DFT results

CaRuIn4 (Pmma) was studied in r²SCAN, where its cell volume per atom equals 23.2 Å³ per atom.